Calculated properties

crystal  space group  case  theory  remark  reduction of the lattice thermal conductivity at 300 K [%]  added thermal resistivity at 300 K [m K/kW]
ZnInGaO4  R3m  Gd on Zn's site, ordered model, charge +1, no free-carrier scattering, 1e20 defects/cm³, averaged over directions  r2SCAN + T-matrix and Boltzmann transport  this method missed its lab check on dopants that give free carriers; the defect's scattering is probably a little low; the real, disordered material conducts heat much less well; probably a little high, from the phonon mesh  33  21
monoclinic ZrO2  P2_1/c  O vacancy, orientation-averaged, tetracoordinated oxygen site, charge-neutral, 1×10²⁶ defects/m³  r2SCAN + T-matrix and Boltzmann transport  this method missed its lab check; the host's anharmonic force constants fit less well than usual; a lower structure may have been missed; this charge state may not be the stable one  4.5  4.4
bixbyite In2O3  -  point defect Mn_In, indium site with C2 site symmetry, charge +2, 2 unpaired electrons, no scattering by free carriers, 1e20 defects per cm³  r2SCAN + T-matrix and Boltzmann transport  this method missed its lab check on dopants that give free carriers; the defect's scattering is probably a little low; leaves out scattering by the defect's spin or reorientation; sensitive to a small gap between the defect's levels  13  11
zinc-blende SiC  -  point defect Ga_C, charge state +1, 2 unpaired electrons, free-carrier scattering neglected, defect concentration 1 × 10²⁰ cm⁻³  PBEsol (partly with r2SCAN force constants) + T-matrix and Boltzmann transport  the same calculation in r2SCAN missed its lab check on dopants that give free carriers; the defect's scattering is probably a little low; leaves out scattering by the defect's spin or reorientation; may not be converged in the phonon mesh; rough, as its electronic state depends on the k-points; sensitive to a small gap between the defect's levels  68  4.4
zinc-blende InAs  F-43m  point defect Mg_i, defects of charge +2 at 1 × 10²⁰ cm⁻³, no scattering by free electrons or holes  r2SCAN + T-matrix and Boltzmann transport  this method missed its lab check on dopants that give free carriers; the defect's scattering is probably a little low; the host's gap nearly or wholly closes in this functional  30  18
cubic AlSb  F-43m  point defect La_Al, 1×10²⁰ cm⁻³ neutral defects, lanthanum relaxed off-site into a vacancy–interstitial-like configuration  r2SCAN + T-matrix and Boltzmann transport  this method missed its lab check; rough, as an atom is too loosely held to be harmonic  78  58
zincite (ZnO)  -  vanadium incorporated on the Zn sublattice, q = +1, S = 2/2, n_def = 1×10²⁰ cm⁻³, without phonon–carrier scattering, orientational average  r2SCAN + T-matrix and Boltzmann transport  this method missed its lab check on dopants that give free carriers; the defect's scattering is probably a little low; leaves out scattering by the defect's spin or reorientation  9.1  2.1